Compound	Space group	System	Theory	Result
InGa5S6	P3m1	-	r2SCAN+rVV10	calculated widest DOS gap near the Fermi level EF 1.742 eV; calculated energy separation between the highest filled and lowest empty states 1.742 eV
Bi2Te3-type In2Te3	R-3m	Mg substituting for In, 1 in 14	r2SCAN+D3(BJ)	DOS near EF (about ±0.4 eV) 0.320 states/eV per atom